Relaxed structures from a DFT study of these cases:
- a Ga vacancy with added 3 H near the interface of amorphous Al2O3 on amorphous InGaZnO4
- a Ga vacancy near the interface of amorphous Al2O3 on amorphous InGaZnO4

They can include metastable forms and reference structures, such as a clean host or a free molecule. Learned potentials proposed many of the starting structures, and made any amorphous part.

A periodic cell (Al52Ga19H3In20O158Zn20, charge +2), relaxed in r2SCAN:
272
Lattice="11 0 0 0 11 0 0 0 25.6374" pbc="T T T"
O 7.595 9.48 0.241
Ga 8.313 3.731 0.303
O 0.284 9.911 0.258
In 2.598 3.943 0.499
Zn 6.927 0.24 0.668
Zn 3.552 0.519 0.656
O 5.722 7.19 0.674
Ga 5.716 5.301 1.084
O 8.994 5.309 1.077
In 10.963 6.134 1.129
In 3.596 7.508 1.098
O 1.405 7.707 1.137
In 9.423 9.077 1.081
O 5.87 3.216 1.185
O 3.862 5.375 1.349
O 3.095 2.178 1.637
O 9.08 2.646 1.623
Zn 10.985 2.885 1.631
O 3.354 9.813 1.625
O 0.417 0.964 1.762
Zn 1.475 9.623 1.845
O 0.932 4.468 2.173
O 5.846 0.267 2.369
Ga 5.808 2.098 2.576
O 9.651 7.515 2.559
O 8.822 10.554 2.551
O 6.419 5.558 2.89
Zn 8.465 5.78 2.919
Ga 10.392 0.303 3.121
O 4.325 7.7 3.125
Ga 2.849 1.999 3.427
Zn 8.841 2.85 3.515
O 0.415 9.711 3.509
In 4.31 9.883 3.504
O 1.078 6.723 3.74
O 7.145 2.081 3.865
O 4.596 2.683 3.888
Ga 1.342 4.876 3.946
Zn 4.989 4.692 3.954
Ga 10.743 7.966 3.992
O 2.945 0.365 4.228
In 7.414 10.908 4.187
O 9.338 4.533 4.256
Zn 2.892 7.131 4.304
In 6.057 7.323 4.338
O 1.653 2.999 4.366
O 6.043 9.391 4.523
O 10.089 1.43 4.551
O 3.212 5.19 4.578
Zn 1.615 10.15 5.013
O 7.936 6.92 5.095
O 2.992 8.828 5.194
Ga 5.718 2.41 5.483
Zn 0.063 2.925 5.607
O 6.143 4.222 5.572
O 8.71 10.081 5.672
O 10.704 8.148 5.806
O 0.809 4.872 5.866
O 6.573 0.895 5.98
In 8.294 4.996 5.965
O 5.075 6.801 6.194
In 2.731 3.993 6.301
O 4.088 2.328 6.564
In 9.779 0.526 6.654
Zn 0.326 6.509 6.712
In 8.691 8.224 6.703
O 0.873 10.73 6.739
Zn 2.692 0.862 6.995
O 9.667 2.634 7.05
In 3.913 8.275 6.998
O 1.449 2.503 7.162
Zn 5.67 5.323 7.337
O 9.469 6.256 7.383
O 4.186 10.363 7.381
O 1.81 7.601 7.645
In 6.396 10.755 7.652
O 7.434 4.501 7.824
Ga 0.799 9.182 7.782
O 6.968 8.732 7.902
O 3.899 4.499 8.067
O 8.367 0.418 8.304
Ga 4.287 2.603 8.48
In 8.019 2.587 8.517
O 10.099 8.953 8.473
O 5.997 1.952 8.613
In 0.19 3.071 8.739
Zn 8.648 5.518 9.019
O 3.2 1.115 9.062
O 4.174 8.337 9.185
O 1.864 9.711 9.337
Ga 3.765 10.207 9.256
O 5.771 5.931 9.425
O 10.763 1.145 9.469
O 9.447 3.838 9.664
Zn 2.22 7.658 9.673
In 6.27 7.893 9.724
O 5.601 10.71 9.83
Zn 1.451 0.518 9.926
Ga 4.211 5.146 9.867
O 1.642 3.932 9.988
Ga 9.997 7.991 10.064
O 8.363 7.069 10.198
In 9.166 0.099 10.284
O 4.378 3.329 10.368
O 0.457 6.948 10.367
Zn 5.913 1.697 10.603
O 7.883 1.73 10.633
O 6.308 9.801 10.753
O 3.081 6.276 10.869
Ga 2.728 2.963 11.203
O 9.822 9.417 11.271
O 2.061 1.312 11.589
In 1.027 5.305 11.58
In 9.144 2.946 11.721
H 3.379 6.694 11.771
O 3.442 10.007 11.786
H 3.071 10.924 11.846
Zn 7.992 6.459 12.057
O 5.185 1.274 12.301
O 10.961 3.586 12.282
O 6.123 7.55 12.314
O 8.128 4.646 12.407
H 5.16 7.389 12.534
Zn 5.293 10.327 12.45
O 10.029 0.947 12.6
O 2.687 4.166 12.566
Ga 0.843 1.177 12.972
Ga 9.979 9.113 13.118
O 3.536 7.494 13.175
Ga 2.47 9.072 13.211
O 8.562 7.868 13.291
O 0.669 8.301 13.332
O 0.367 5.657 13.562
Ga 5.985 2.078 13.688
O 7.827 2.251 13.726
Zn 4.018 4.401 13.807
O 1.6 10.717 13.801
O 5.868 3.901 13.904
Ga 6.883 8.294 13.933
O 6.376 10.079 14.043
Al 0.071 3.989 14.091
Al 7.765 4.131 14.054
O 0.871 2.389 14.309
Al 0.62 7.021 14.575
O 9.624 10.008 14.673
In 9.332 1.104 14.778
O 9.43 3.806 14.862
O 7.505 5.656 15.007
O 3.226 9.241 15.001
Al 3.728 7.507 15.108
O 5.377 1.442 15.346
O 4.17 5.716 15.287
O 5.763 7.594 15.284
O 2.053 6.776 15.504
Al 2.035 10.442 15.547
Al 6.231 10.901 15.639
O 3.167 3.433 15.663
O 10.285 7.279 15.683
Al 5.861 5.739 15.824
O 0.767 4.275 15.913
Al 1.411 2.501 16.031
Al 2.465 5.091 16.04
Al 8.712 6.517 16.052
O 7.848 0.349 16.192
O 2.316 1.012 16.236
Al 9.908 9.016 16.186
O 8.189 8.265 16.285
O 0.605 9.661 16.311
Al 4.647 2.751 16.392
O 10.547 1.895 16.48
Al 9.756 3.547 16.688
O 5.787 4.112 16.702
O 5.582 9.75 16.78
Al 6.542 8.21 16.96
O 8.948 5.15 17.178
O 8.068 2.828 17.259
O 3.99 7.659 17.279
O 6.687 6.371 17.387
Al 7.281 4.366 17.635
O 2.815 10.198 17.661
Al 7.903 1.158 17.77
O 2.524 5.239 17.795
Al 4.24 9.297 17.834
O 4.325 1.978 17.909
O 1.583 2.608 17.981
Al 1.091 9.605 18.016
Al 2.68 1.064 18.105
Al 2.789 6.888 18.337
O 10.188 9.109 18.377
O 10.356 3.525 18.469
O 1.413 7.965 18.525
O 6.493 0.538 18.63
Al 10.914 1.79 18.599
Al 1.194 4.311 18.642
O 9.349 0.809 18.716
O 6.788 8.502 18.715
O 0.915 0.215 18.771
O 0.154 5.754 18.851
Al 9.492 5.063 19.204
Al 7.242 6.791 19.174
Al 10.744 7.447 19.222
O 7.504 4.764 19.341
O 8.988 6.86 19.295
Al 5.143 1.533 19.465
O 4.584 9.345 19.625
Al 9.501 10.282 19.592
Al 6.403 9.975 19.794
O 3.37 0.908 19.854
O 3.484 6.731 19.949
O 1.913 4.24 20.329
O 0.488 1.921 20.391
O 6.015 2.819 20.445
O 5.977 6.399 20.363
O 8.029 10.176 20.485
Al 1.007 0.199 20.673
Al 6.175 4.634 20.809
Al 4.867 7.771 20.754
O 2.111 9.768 20.822
O 5.593 0.367 20.869
O 9.8 4.729 20.927
Al 3.791 10.497 20.927
O 0.149 7.495 20.954
O 10.492 10.33 21.01
Al 2.971 5.475 21.072
Al 1.312 2.993 21.464
O 6.225 8.797 21.452
O 4.4 4.578 21.648
Al 6.622 1.673 21.816
Al 0.072 5.808 21.8
Al 1.696 8.184 21.759
O 3.632 8.23 22.016
Al 7.622 9.628 22.123
O 8.292 2.347 22.24
O 1.833 6.28 22.153
O 7.22 4.86 22.31
Al 8.91 4.2 22.386
O 1.009 0.481 22.486
O 2.705 2.458 22.495
O 0.433 3.959 22.623
O 3.886 10.937 22.745
Al 10.632 10.24 22.828
Al 4.157 3.368 22.923
O 7.013 0.11 22.999
O 9.091 9.081 22.967
O 5.629 2.401 23.126
O 9.808 5.958 23.076
Al 2.474 0.846 23.288
O 0.795 8.868 23.263
O 5.052 6.442 23.623
Al 4.165 7.909 23.648
Al 6.606 5.76 23.721
Al 5.369 10.832 23.731
Al 9.297 7.473 23.763
Al 8.723 1.715 23.86
O 10.024 0.525 24.166
O 9.333 3.541 24.206
O 7.604 7.17 24.206
Al 0.125 3.915 24.325
O 5.383 9.129 24.254
O 4.077 3.473 24.692
O 2.851 8.058 24.784
O 2.147 0.513 24.948
Al 5.732 2.647 25.023
Al 1.065 8.405 25.009
O 6.708 4.604 25.108
O 5.211 0.807 25.229
O 7.521 1.949 25.176
O 1.026 5.132 25.203
O 10.287 7.669 25.23
Al 6.576 8.223 25.211
O 0.594 2.563 25.354
Al 0.448 0.733 25.504

A periodic cell (Al52Ga19H3In20O158Zn20, charge +1, net moment 1 μB), relaxed in r2SCAN:
272
Lattice="11 0 0 0 11 0 0 0 25.6374" pbc="T T T"
O 7.587 9.48 0.223
Ga 8.308 3.745 0.316
O 0.288 9.915 0.253
In 2.584 3.942 0.496
Zn 6.95 0.247 0.684
Zn 3.562 0.526 0.674
O 5.716 7.187 0.672
Ga 5.702 5.298 1.086
O 8.975 5.321 1.1
In 3.584 7.505 1.089
O 1.396 7.713 1.14
In 9.417 9.081 1.064
O 5.865 3.219 1.186
In 10.952 6.141 1.165
O 3.848 5.377 1.326
O 3.089 2.19 1.639
O 9.082 2.657 1.624
Zn 10.986 2.892 1.643
O 3.343 9.804 1.602
O 0.412 0.97 1.753
Zn 1.466 9.626 1.861
O 0.926 4.473 2.186
O 5.824 0.272 2.355
O 8.792 10.587 2.484
Ga 5.793 2.102 2.582
O 9.628 7.533 2.553
O 6.39 5.55 2.885
Zn 8.441 5.799 2.954
Ga 10.366 0.299 3.091
O 4.277 7.691 3.112
Ga 2.828 2.006 3.43
Zn 8.823 2.87 3.515
O 0.389 9.719 3.514
In 4.268 9.872 3.497
O 1.036 6.722 3.732
O 7.142 2.066 3.856
O 4.579 2.668 3.893
Zn 4.974 4.676 3.975
Ga 1.335 4.878 3.969
Ga 10.707 7.976 3.999
In 7.364 10.896 4.147
O 2.892 0.345 4.163
O 9.314 4.54 4.282
Zn 2.853 7.127 4.299
In 6.003 7.306 4.326
O 1.633 3.005 4.364
O 10.09 1.451 4.503
O 6.01 9.37 4.479
O 3.196 5.191 4.571
O 7.887 6.894 5.066
Zn 1.589 10.179 5.05
O 2.946 8.828 5.182
Ga 5.688 2.392 5.505
O 8.726 10.041 5.528
Zn 0.07 2.956 5.617
O 6.136 4.205 5.554
O 10.621 8.116 5.804
O 0.82 4.892 5.896
O 6.512 0.839 5.956
In 8.222 4.976 5.983
O 5.035 6.833 6.181
In 2.757 4.005 6.351
In 9.745 0.535 6.499
O 4.103 2.29 6.594
Zn 0.254 6.516 6.734
In 8.62 8.226 6.653
O 0.81 10.732 6.752
O 9.656 2.638 7.014
In 3.824 8.262 7.002
Zn 2.7 0.908 7.115
O 1.437 2.492 7.147
Zn 5.597 5.392 7.412
O 9.379 6.277 7.41
O 4.087 10.35 7.418
O 1.712 7.651 7.669
In 6.29 10.783 7.699
O 7.365 4.436 7.834
O 6.995 8.788 7.928
Ga 0.795 9.271 7.914
O 3.933 4.496 8.012
O 8.37 0.416 8.135
In 8.027 2.549 8.525
Ga 4.374 2.725 8.535
O 10.071 9.055 8.599
O 6.018 1.856 8.656
In 0.153 3.052 8.712
Zn 8.513 5.499 9.035
O 3.266 1.213 9.155
O 4.046 8.261 9.176
O 5.844 6.127 9.314
Ga 3.776 10.202 9.321
O 1.867 9.796 9.395
O 10.816 1.161 9.543
Zn 2.277 7.475 9.638
O 9.401 3.8 9.66
In 6.217 8.13 9.802
O 5.595 10.363 9.884
Zn 1.524 0.603 10.019
O 1.605 3.826 9.977
In 9.272 10.897 9.967
Ga 9.981 7.921 10.101
O 8.363 7.027 10.247
O 0.476 6.921 10.324
O 4.522 3.441 10.389
Ga 4.638 5.326 10.405
Zn 6.042 1.3 10.554
O 8.007 1.487 10.591
O 3.028 6.165 10.882
Ga 2.851 2.98 11.084
O 9.751 9.371 11.286
In 1.046 5.258 11.501
O 2.154 1.393 11.679
In 9.189 2.772 11.727
O 3.319 10.027 11.847
H 3.043 10.979 11.905
Zn 7.923 6.289 12.031
O 6.054 8.409 11.969
O 5.52 5.831 12.083
H 5.377 6.807 12.133
O 5.237 1.151 12.252
O 10.953 3.617 12.275
Zn 5.278 10.191 12.288
O 8.158 4.487 12.395
O 2.852 4.243 12.489
H 3.328 7.011 12.517
O 10.13 1.019 12.769
Ga 0.928 1.281 13.056
Ga 9.875 9.006 13.098
O 3.39 7.592 13.298
O 8.449 7.733 13.283
O 0.627 8.324 13.339
Ga 2.355 9.21 13.281
Zn 4.412 4.803 13.44
O 0.546 5.645 13.542
Ga 5.98 1.953 13.681
O 7.831 2.15 13.755
Ga 6.775 8.398 13.751
O 1.555 10.794 13.937
O 5.906 3.76 13.992
Al 0.087 4.023 14.074
Al 7.768 4.028 14.055
O 6.385 10.169 14.065
O 1.103 2.575 14.291
Al 0.681 7.015 14.558
O 9.556 9.931 14.626
In 9.334 1.04 14.803
O 9.459 3.816 14.833
O 7.492 5.583 14.998
O 3.184 9.252 15.046
O 4.186 5.728 15.225
O 5.786 7.619 15.209
Al 3.728 7.542 15.251
O 5.368 1.42 15.382
O 2.058 6.788 15.577
O 10.288 7.243 15.59
Al 2.027 10.45 15.666
Al 6.247 10.905 15.667
O 3.138 3.439 15.8
Al 5.869 5.73 15.816
O 0.717 4.307 16.001
Al 2.489 5.082 16.036
Al 8.718 6.483 15.982
Al 1.464 2.551 16.058
Al 9.899 8.969 16.099
O 7.877 0.299 16.241
O 2.308 1.032 16.296
O 8.249 8.219 16.347
O 10.585 1.9 16.415
Al 4.649 2.763 16.39
O 0.544 9.666 16.363
Al 9.829 3.575 16.653
O 5.78 4.125 16.734
O 5.582 9.736 16.787
Al 6.583 8.221 16.935
O 8.098 2.818 17.223
O 8.954 5.159 17.162
O 3.976 7.666 17.25
O 6.659 6.398 17.368
Al 7.307 4.345 17.607
O 2.784 10.175 17.654
Al 7.929 1.164 17.781
O 2.535 5.251 17.805
Al 4.237 9.304 17.835
O 4.339 1.972 17.922
O 1.576 2.615 18.034
Al 2.682 1.083 18.132
Al 1.04 9.6 18.075
Al 2.779 6.893 18.335
O 10.35 3.526 18.47
O 10.218 9.109 18.516
O 6.514 0.544 18.64
Al 10.931 1.809 18.645
Al 1.195 4.331 18.632
O 1.414 7.961 18.553
O 9.369 0.829 18.741
O 6.795 8.511 18.711
O 0.925 0.227 18.812
O 0.148 5.761 18.874
Al 7.239 6.792 19.148
Al 9.488 5.058 19.209
O 7.503 4.752 19.319
O 8.978 6.845 19.325
Al 10.728 7.45 19.264
Al 5.154 1.53 19.466
O 4.583 9.346 19.62
Al 9.507 10.308 19.64
Al 6.413 9.977 19.789
O 3.374 0.903 19.869
O 3.499 6.741 19.94
O 1.912 4.258 20.333
O 0.485 1.933 20.435
O 5.985 6.398 20.351
O 6.024 2.813 20.454
O 8.024 10.195 20.508
Al 1.008 0.211 20.711
Al 4.877 7.771 20.748
Al 6.184 4.632 20.791
O 2.104 9.771 20.84
O 5.593 0.361 20.872
O 9.804 4.713 20.936
Al 3.793 10.491 20.939
O 0.141 7.491 20.991
Al 2.982 5.486 21.064
O 10.482 10.369 21.063
Al 1.327 3.017 21.474
O 6.23 8.793 21.451
O 4.407 4.581 21.637
Al 6.622 1.667 21.824
Al 0.081 5.798 21.813
Al 1.693 8.187 21.774
O 3.64 8.241 22.01
Al 7.618 9.628 22.135
O 1.851 6.289 22.155
O 8.292 2.345 22.251
O 7.217 4.862 22.304
Al 8.902 4.201 22.389
O 1.023 0.482 22.522
O 2.718 2.465 22.495
O 0.461 3.984 22.639
O 3.891 10.941 22.755
Al 4.167 3.379 22.921
Al 10.633 10.25 22.862
O 7.005 0.108 23.009
O 9.086 9.084 22.985
O 5.634 2.408 23.131
O 9.806 5.952 23.083
Al 2.49 0.862 23.306
O 0.792 8.87 23.276
O 5.047 6.437 23.615
Al 4.16 7.904 23.644
Al 6.602 5.756 23.717
Al 5.369 10.828 23.746
Al 9.294 7.47 23.765
Al 8.727 1.727 23.874
O 10.024 0.535 24.184
O 9.334 3.548 24.209
O 7.598 7.166 24.203
Al 0.12 3.936 24.335
O 5.375 9.122 24.254
O 4.075 3.476 24.69
O 2.843 8.044 24.775
O 2.16 0.533 24.964
Al 5.731 2.647 25.027
Al 1.059 8.4 25.018
O 6.705 4.603 25.105
O 5.213 0.81 25.234
O 7.522 1.954 25.183
O 1.01 5.152 25.22
O 10.28 7.668 25.233
Al 6.57 8.218 25.21
O 0.599 2.579 25.355
Al 0.457 0.744 25.51

A periodic cell (Al52Ga19H3In20O158Zn20), relaxed in r2SCAN:
272
Lattice="11 0 0 0 11 0 0 0 25.6374" pbc="T T T"
O 7.593 9.487 0.215
O 0.293 9.922 0.246
Ga 8.307 3.753 0.315
In 2.581 3.947 0.49
Zn 6.945 0.25 0.685
Zn 3.567 0.532 0.677
O 5.722 7.189 0.66
Ga 5.701 5.3 1.087
O 8.976 5.332 1.089
In 3.588 7.514 1.081
O 1.399 7.719 1.125
In 9.422 9.091 1.065
O 5.863 3.221 1.182
In 10.955 6.149 1.163
O 3.846 5.387 1.302
O 3.083 2.198 1.63
O 9.082 2.667 1.618
Zn 10.985 2.894 1.644
O 3.349 9.802 1.587
O 0.403 0.973 1.747
Zn 1.473 9.631 1.858
O 0.929 4.475 2.168
O 5.809 0.276 2.333
O 9.634 7.535 2.541
O 8.798 10.586 2.488
Ga 5.804 2.103 2.582
O 6.394 5.549 2.878
Zn 8.443 5.802 2.951
Ga 10.372 0.3 3.101
O 4.293 7.69 3.096
Ga 2.834 2.014 3.427
Zn 8.834 2.867 3.521
O 0.393 9.717 3.502
In 4.277 9.872 3.488
O 1.046 6.725 3.697
O 7.161 2.047 3.836
O 4.587 2.664 3.886
Zn 4.991 4.674 3.996
Ga 1.335 4.879 3.956
Ga 10.713 7.971 3.991
O 2.885 0.34 4.128
In 7.383 10.901 4.17
O 1.621 3.004 4.345
O 9.317 4.546 4.267
Zn 2.866 7.121 4.284
In 6.018 7.308 4.322
O 10.092 1.451 4.508
O 3.198 5.186 4.548
O 6.03 9.371 4.45
Zn 1.599 10.171 5.042
O 7.905 6.903 5.057
O 2.963 8.827 5.149
Ga 5.669 2.387 5.526
O 6.157 4.186 5.541
Zn 0.068 2.963 5.625
O 8.742 10.058 5.554
O 10.627 8.114 5.787
O 0.815 4.907 5.867
O 6.503 0.836 5.953
In 8.234 4.983 5.978
O 5.042 6.82 6.159
In 2.744 4.025 6.347
In 9.764 0.545 6.541
O 4.073 2.306 6.57
Zn 0.272 6.527 6.741
In 8.639 8.235 6.677
O 0.827 10.733 6.738
O 9.64 2.656 7.007
In 3.846 8.272 6.982
Zn 2.686 0.916 7.091
O 1.415 2.517 7.144
Zn 5.597 5.414 7.449
O 9.399 6.276 7.401
O 4.096 10.374 7.351
O 1.733 7.653 7.635
In 6.295 10.783 7.713
O 7.372 4.468 7.822
O 7.011 8.782 7.95
Ga 0.816 9.267 7.906
O 3.92 4.51 7.991
O 8.358 0.427 8.153
In 8.011 2.568 8.512
Ga 4.33 2.737 8.537
O 6.001 1.901 8.614
O 10.086 9.051 8.57
In 0.157 3.073 8.743
Zn 8.524 5.513 9.033
O 3.245 1.195 9.099
O 4.11 8.312 9.107
O 5.837 6.094 9.343
Ga 3.793 10.216 9.26
O 1.886 9.787 9.377
O 10.804 1.132 9.454
Zn 2.305 7.489 9.632
O 9.38 3.798 9.663
In 6.19 8.098 9.824
O 5.588 10.439 9.862
Zn 1.514 0.601 9.97
O 1.617 3.798 10.004
In 9.246 10.928 10.003
Ga 10.028 7.932 10.085
O 0.474 6.901 10.337
O 8.415 7.023 10.255
O 4.478 3.406 10.369
Ga 4.581 5.327 10.431
Zn 5.993 1.365 10.527
O 7.974 1.524 10.594
O 3.052 6.24 10.874
Ga 2.843 2.961 11.171
O 9.774 9.386 11.275
In 1.191 5.277 11.549
O 2.121 1.332 11.647
In 9.16 2.798 11.729
O 6.137 8.505 11.911
O 3.341 10.01 11.854
H 3.027 10.951 11.883
H 6.236 4.954 12.136
O 5.473 5.561 12.095
Zn 8.242 6.354 12.072
Zn 5.309 10.234 12.235
O 5.232 1.193 12.255
O 10.905 3.649 12.271
O 8.05 4.53 12.401
H 3.515 7.068 12.489
O 2.745 4.078 12.61
O 10.106 0.985 12.722
Ga 0.909 1.251 13.027
Ga 9.908 9.073 13.097
O 3.415 7.582 13.316
O 8.493 7.782 13.329
Ga 2.384 9.194 13.274
O 0.636 8.335 13.353
Zn 4.277 4.698 13.487
O 0.495 5.655 13.557
Ga 5.98 1.965 13.691
O 7.839 2.169 13.731
Ga 6.738 8.376 13.682
O 1.559 10.779 13.924
O 5.903 3.764 14.075
Al 0.08 4.011 14.054
Al 7.763 4.03 14.092
O 6.386 10.156 14.06
O 0.947 2.483 14.335
Al 0.672 7.023 14.565
O 9.584 9.971 14.64
In 9.361 1.078 14.796
O 9.45 3.803 14.846
O 7.513 5.59 15.015
O 3.178 9.243 15.062
O 4.174 5.717 15.248
Al 3.735 7.531 15.229
O 5.793 7.606 15.196
O 5.37 1.413 15.386
O 2.055 6.785 15.575
O 10.294 7.257 15.617
Al 2.017 10.449 15.647
Al 6.258 10.897 15.649
O 3.124 3.424 15.783
Al 5.867 5.718 15.792
O 0.715 4.296 16.002
Al 2.486 5.077 16.032
Al 8.719 6.507 16.005
Al 1.448 2.54 16.059
Al 9.901 8.986 16.099
O 7.88 0.328 16.225
O 2.296 1.023 16.298
Al 4.65 2.766 16.38
O 8.253 8.24 16.364
O 0.549 9.671 16.371
O 10.569 1.898 16.496
Al 9.832 3.589 16.666
O 5.769 4.133 16.756
O 5.588 9.739 16.78
Al 6.576 8.218 16.917
O 8.093 2.839 17.235
O 8.965 5.173 17.176
O 3.986 7.666 17.253
O 6.672 6.396 17.361
Al 7.301 4.368 17.609
O 2.792 10.184 17.677
Al 7.926 1.177 17.771
O 2.532 5.25 17.803
Al 4.242 9.307 17.826
O 4.336 1.974 17.915
O 1.582 2.619 18.035
Al 2.681 1.085 18.129
Al 1.05 9.606 18.078
Al 2.782 6.894 18.325
O 10.356 3.542 18.483
O 10.225 9.118 18.526
O 6.513 0.549 18.636
Al 10.921 1.81 18.607
Al 1.192 4.332 18.633
O 1.419 7.965 18.554
O 6.783 8.512 18.704
O 0.917 0.232 18.811
O 9.354 0.836 18.751
O 0.153 5.771 18.885
Al 7.239 6.802 19.144
Al 9.491 5.07 19.208
O 7.504 4.765 19.324
O 8.978 6.857 19.328
Al 10.731 7.461 19.264
Al 5.153 1.537 19.458
O 4.583 9.354 19.619
Al 9.506 10.317 19.639
Al 6.411 9.983 19.779
O 3.375 0.915 19.87
O 3.498 6.745 19.935
O 1.914 4.262 20.332
O 5.984 6.406 20.348
O 0.479 1.941 20.424
O 6.024 2.82 20.448
O 8.022 10.188 20.501
Al 1.001 0.225 20.704
Al 4.875 7.779 20.739
Al 6.186 4.641 20.785
O 2.099 9.782 20.837
O 5.595 0.369 20.867
O 9.801 4.725 20.937
Al 3.79 10.499 20.931
O 0.139 7.503 20.994
Al 2.981 5.492 21.058
O 10.476 10.383 21.066
Al 1.323 3.018 21.467
O 6.226 8.796 21.453
O 4.407 4.587 21.632
Al 6.622 1.673 21.816
Al 0.08 5.806 21.809
Al 1.692 8.196 21.77
O 3.637 8.248 22.003
O 1.85 6.296 22.15
Al 7.616 9.631 22.13
O 8.291 2.35 22.246
O 7.217 4.867 22.301
Al 8.901 4.207 22.387
O 1.022 0.494 22.519
O 2.717 2.471 22.49
O 0.459 3.988 22.634
O 3.89 10.947 22.749
Al 4.167 3.383 22.915
Al 10.633 10.26 22.861
O 7.005 0.113 23.002
O 9.084 9.09 22.981
O 5.635 2.413 23.123
O 9.809 5.96 23.082
Al 2.491 0.869 23.302
O 0.793 8.88 23.272
O 5.047 6.443 23.602
Al 4.163 7.911 23.635
Al 6.6 5.762 23.714
Al 5.369 10.834 23.738
Al 9.295 7.477 23.763
Al 8.725 1.734 23.87
O 10.022 0.542 24.18
O 9.332 3.554 24.202
O 7.599 7.171 24.195
O 5.378 9.128 24.249
Al 0.118 3.942 24.33
O 4.074 3.481 24.683
O 2.845 8.052 24.763
O 2.163 0.541 24.961
Al 5.73 2.652 25.023
Al 1.062 8.408 25.013
O 6.703 4.607 25.099
O 5.211 0.817 25.222
O 7.521 1.959 25.178
O 1.008 5.16 25.21
O 10.281 7.678 25.228
Al 6.574 8.226 25.205
O 0.597 2.584 25.348
Al 0.46 0.75 25.51
